Computed values

According to PBEsol, a Fe-on-Sn substitution (FeSn) in rhombohedral cadmium metastannate (1 in 8) has a net spin magnetisation per cell of 3.926 μB and a largest atomic spin magnetic moment of 3.038 μB.
At the PBEsol level, the (001) surface of Fe3Si4 [C2/m] (4.4 Å film) shows a work function Φ of 4.48 eV.
At the BEEF-vdW level, GdPdCd [P-62m] (remark: doubtful: the average over energy may be far from the value at the Fermi level itself, and can even change the other way) shows a D(E) averaged from about 0.4 eV below to about 0.4 eV above E$_F$ of 1.269 states/eV per atom and a DOS spin polarization near E$_F$ of -45.95 %.
At the HSE06 level, a neutral P interstitial in MgV2P2O10 [C2/m] (30-atom cell, from the pure elements) (remark: doubtful: it includes the strain energy of another functional's geometry) shows a formation energy of 0.96 eV.
According to PET-OMat-S (machine-learned potential), intermetallic Ta$_5$Mo [C2/m, #12] has a formation energy from the elements of -0.06 eV atom⁻¹.
At the HSEsol level, an Ag-on-Bi substitution (AgBi) (9-fold site) in intermetallic Sr$_2$Bi$_3$ [C2/m, #12] (1 in 15) shows a D(E) averaged from about 0.4 eV below to about 0.4 eV above E$_F$ of 0.218 states/eV per atom.
According to WC, InAlPSb [P3m1, #156] (remark: doubtful: the gap is so narrow that the bands may be crossed or inverted) has a theoretical VBM–CBM gap of 0.02 eV.
According to PBEsol+SOC, the (11$\bar{2}$0) surface plane of sodium samarium bromide Na$_3$SmBr$_6$ [R$\bar{3}$, #148] (3.7 Å film) has a conduction band minimum below the vacuum level of 5.94 eV.
At the MACE-MPA-0 (machine-learned potential) level, CaMg$_2$P$_2$O$_8$ [P$\bar{3}$, #147] shows a formation energy from the elements of -2.88 eV atom⁻¹.
At the r2SCAN level, a neutral Ta vacancy defect (VTa) in tantalum tungsten molybdenum nitride TaWMo$_2$N$_4$ [P$\bar{3}$m1, #164] (32-atom cell) shows an average outward breathing displacement of the defect's nearest neighbours of 0.011 Å and a maximum host-atom displacement of 0.090 Å.
At the r²SCAN+SOC level, the (110) surface of Ta2MoGa [P4/mmm] (9.4 Å film) shows a surface energy of 2.16 J m⁻².
According to HSE06, a Cu-on-Ni substitution (CuNi) (next to 4 C) in CsNiC$_2$N$_2$Cl [I4/mmm, #139] (1 in 4) has a largest atomic spin magnetic moment of 1.598 μB.
According to r²SCAN+rVV10, the (001) surface of Mg2YNi [Cmcm] (12.3 Å film) has a work function Φ of 3.31 eV.
At the PBEsol level, the (110) Ag$_2$GeS$_2$Se surface [Cmc2$_1$, #36] (12.0 Å film) shows a theoretical VBM–CBM gap of 0.92 eV.
At the PBEsol level, Np2Pt2In [P4/mbm] shows a formation energy from the elements of -0.26 eV atom⁻¹.
At the HISS level, the neutral N interstitial (N$_\text{i}$) in intermetallic Rh$_2$NiAl [P4/mmm, #123] (32-atom cell) shows a D(E) averaged from about 0.4 eV below to about 0.4 eV above E$_F$ of 0.562 states/eV per atom.
According to HSE06, the magnesium mercury zinc telluride Mg$_2$Hg$_3$Zn$_2$Te$_7$ [Cm, #8] has a formation energy from the elements of -0.58 eV atom⁻¹.
At the r2SCAN level, a W-on-Sc substitution (WSc) in intermetallic ScRhAu$_2$ [P4/mmm, #123] (1 in 8) shows a substitution energy of 5.13 eV.
At the r2SCAN level, the (0001) surface of EuCd2Sb2 [P-3m1] (14.9 Å film) shows a work function Φ of 3.66 eV.
At the OFR2 level, the chromium nitride Cr$_4$N [Fdd2, #43] (remark: doubtful: it includes the strain energy of another functional's geometry) shows a formation energy from the elements of -0.13 eV atom⁻¹.
According to PBEsol, intermetallic LaY$_2$ScIn$_4$ [R$\bar{3}$m, #166] (remark: without LO-TO splitting) has a highest Γ-point phonon frequency of 158 cm^-1.
According to r²SCAN+D3(BJ), the (100) intermetallic Mg$_2$Ga$_2$Al$_3$ surface [C2/m, #12] (9.5 Å film) has a theoretical VBM–CBM gap of 0.00 eV.
According to r2SCAN, the (110) intermetallic MgTi$_2$Nb surface [P4/mmm, #123] (4.7 Å film) has a surface energy of 1.67 J m⁻².
According to PBEsol, the (10$\bar{1}$0) intermetallic Mg$_3$Y$_3$IrZn$_2$ surface [P$\bar{6}$2m, #189] (18.5 Å film) has a surface energy of 1.17 J m⁻².